HSE predicts that the (100) surface of Pt2Sn (space group I4/mmm) (9.8 Å film) has a computed E_gap of 0.00 eV.